DFT results

underdense amorphous InGaZnO4 of density 5.53 g/cm³, Zn atom (with a share of the trapped electrons; neighbours O at 1.97, 1.98 and 2.10 Å; nearest metal Ga at 2.34 Å; 3.58 Å from the defect) at interstitial H (charge -1; as a hydroxyl; nearest metals In at 2.5 Å, Ga at 2.6 Å, In at 2.8 Å, In at 2.8 Å and Zn at 2.9 Å) by LAK on r2SCAN geometries (remark: such values missed their lab check; a learned potential made the glass; it may ionize in a larger cell; metals trap two of the electrons, and in HSE06 such forms are almost never as stable as charge +1) → ⁶⁷Zn quadrupole coupling C_Q (eQV_zz/h) 20.8 MHz, quadrupolar asymmetry 0.66
amorphous oxide with a metal composition of In:Ga:Zn = 3:1:1, Zn atom (bonded to 4 O; 3.49 Å from the defect) at an O vacancy (charge +2; the missing O was bonded to 3 In; nearest metals In at 2.1 Å, In at 2.2 Å, In at 2.3 Å, In at 3.2 Å and In at 3.3 Å) by HSE06 on r2SCAN geometries (remark: such values missed their lab check; a learned potential made the glass) → ⁶⁷Zn quadrupole coupling C_Q (eQV_zz/h) 25.2 MHz
amorphous Ga-Zn oxide (Ga:Zn = 1:1), Zn atom (bonded to 4 O; 3.09 Å from the defect) at an O vacancy holding two H (charge 0; as two H on metals; the missing O was bonded to 2 Ga and 2 Zn; nearest metals Ga at 1.9 Å, Zn at 2.3 Å, Zn at 2.7 Å, Zn at 3.0 Å and Ga at 3.0 Å) by HSE06 on r2SCAN geometries (remark: such values missed their lab check; a learned potential made the glass) → ⁶⁷Zn quadrupole coupling C_Q (eQV_zz/h) 15.7 MHz
amorphous oxide with a metal composition of In:Ga:Zn = 1:1:2, Zn atom (bonded to 5 O at 1.95 to 2.44 Å), defect-free, quenched sample 1 by HSE06 on r2SCAN geometries (remark: such values missed their lab check; a learned potential made the glass) → ⁶⁷Zn quadrupole coupling C_Q (eQV_zz/h) -21.0 MHz
amorphous Ga-Zn oxide (Ga:Zn = 1:5), Zn atom (bonded to 5 O at 2.05 to 2.18 Å), defect-free, quenched sample 1 by HSE06 on r2SCAN geometries (remark: such values missed their lab check; a learned potential made the glass) → ⁶⁷Zn quadrupole coupling C_Q (eQV_zz/h) 15.8 MHz
a-Ga-Zn-O (cation ratio Ga:Zn = 2:1), Zn atom (bonded to 5 O; 3.61 Å from the defect) at interstitial H (charge +1; as a hydroxyl; nearest metals Ga at 2.2 Å, Ga at 2.3 Å, Ga at 2.6 Å, Ga at 2.8 Å and Ga at 3.4 Å) by LAK on r2SCAN geometries (remark: such values missed their lab check; a learned potential made the glass) → ⁶⁷Zn quadrupole coupling C_Q (eQV_zz/h) 24.4 MHz
a-In-Zn-O (cation ratio In:Zn = 1:3), Zn atom (bonded to 5 O; 2.63 Å from the defect) at interstitial H (charge -1; as H on metal; nearest metals Zn at 1.6 Å, Zn at 1.8 Å, In at 2.2 Å, Zn at 2.6 Å and Zn at 3.4 Å) by HSE06 on r2SCAN geometries (remark: such values missed their lab check; a learned potential made the glass; usually not the lowest form at this charge; includes a lasting rearrangement of the glass) → ⁶⁷Zn quadrupole coupling C_Q (eQV_zz/h) 19.0 MHz
amorphous In-Ga-Zn oxide (In:Ga:Zn = 1:1:4), Zn atom (bonded to 5 O; 3.44 Å from the defect) at an O vacancy holding one H (charge -1; as H on metal; the missing O was bonded to 1 In, 1 Ga and 2 Zn; nearest metals Zn at 1.6 Å, In at 1.6 Å, Zn at 2.1 Å, Zn at 2.4 Å and Ga at 2.9 Å) by HSE06 on r2SCAN geometries (remark: such values missed their lab check; a learned potential made the glass; it may ionize in a larger cell; metals trap two of the electrons, and in HSE06 such forms are almost never as stable as charge +1; the sign means little, as η is near 1) → ⁶⁷Zn quadrupole coupling C_Q (eQV_zz/h) 22.5 MHz
a-In-Zn-O (cation ratio In:Zn = 1:1), Zn atom (bonded to 4 O; 2.87 Å from the defect) at an O vacancy holding two H (charge 0; as two H on metals; the missing O was bonded to 2 In and 1 Zn; nearest metals Zn at 1.9 Å, In at 2.0 Å, In at 2.1 Å, In at 3.1 Å and In at 3.4 Å) by LAK on r2SCAN geometries (remark: such values missed their lab check; a learned potential made the glass; includes a lasting rearrangement of the glass) → ⁶⁷Zn quadrupole coupling C_Q (eQV_zz/h) -19.8 MHz
amorphous oxide with a metal composition of In:Ga:Zn = 3:1:2, Zn atom (neighbours O at 1.91, 2.01 and 2.05 Å; H at 1.67 Å; nearest metal Zn at 2.66 Å; 1.67 Å from the defect) at an O vacancy holding one H (charge -1; as H on metal; the missing O was bonded to 2 In and 2 Zn; nearest metals In at 1.3 Å, In at 1.7 Å, In at 2.8 Å, Zn at 3.8 Å and Ga at 3.8 Å) by LAK on r2SCAN geometries (remark: such values missed their lab check; a learned potential made the glass; metals trap two of the electrons, and in HSE06 such forms are almost never as stable as charge +1; the sign means little, as η is near 1) → ⁶⁷Zn quadrupole coupling C_Q (eQV_zz/h) -21.8 MHz, quadrupolar asymmetry 0.99
amorphous oxide with a metal composition of In:Ga:Zn = 1:3:6, Zn atom (bonded to 5 O; 3.78 Å from the defect) at an O vacancy (charge 0; the missing O was bonded to 1 In, 1 Ga and 2 Zn; nearest metals Ga at 1.7 Å, Zn at 1.7 Å, Zn at 1.9 Å, In at 2.8 Å and Ga at 3.5 Å) by LAK on r2SCAN geometries (remark: such values missed their lab check; a learned potential made the glass) → ⁶⁷Zn quadrupole coupling C_Q (eQV_zz/h) 14.3 MHz
a-In-Zn-O (cation ratio In:Zn = 1:2), Zn atom (bonded to 4 O at 1.90 to 1.98 Å), defect-free, quenched sample 2 by r²SCAN (remark: such values missed their lab check; a learned potential made the glass) → ⁶⁷Zn quadrupole coupling C_Q (eQV_zz/h) 17.9 MHz, quadrupolar asymmetry 0.12